Calculated properties

PBEsol run on MoW2Ta (F-43m) finished: volume = 16.0 Å³ per atom